First-principles data

compound & symmetry & case & theory & remark & result \\
\hline
amorphous Al$_{2}$O$_{3}$ with 7.2 OH/nm² & - & reaction SiMe2(nOct)(NMe2) → SiMe2(nOct)* + NMe2* (SiMe2(nOct)(NMe2) = (dimethylamino)dimethyl(octyl)silane), surface cell area 2.22 nm² & HSE06-D3(BJ)//r2SCAN+rVV10 & not checked against measurements; one patch of a glass that a learned potential made; other bonds change too; the slab has a lower form & reaction energy (from the separated reactants to the adsorbed products) -0.85 eV \\
amorphous SiO2 with 4.1 OH per nm² & - & band of the Si-O stretch of OH bonded to Si (mixed with the motion of the slab's own bonds; the lower in wavenumber of 2 such; one mode per cell) at the reacting site before the step O-H* + SiH2I2 → O-SiH2I* + HI, 1.5 nm² cell & r2SCAN+rVV10 & not checked against measurements; one small patch, and a learned potential made the glass; less sure, as it couples to atoms that were held & infrared intensity (per cell, field normal to the surface) 10 km/mol \\
dissociation step *B2 → 2 *B on the (110) facet of CoAl terminated by both Al and Co & - & - & rev-vdW-DF2 & not checked against measurements; the surface itself rearranges & reaction energy (each species adsorbed separately) -0.93 eV \\
cubic metallic rhodium & No. 225 & (111) nanotwin three interplanar spacings thick, two-interface total & RPBE on r2SCAN geometries & not checked against measurements & fault energy 183 mJ/m² \\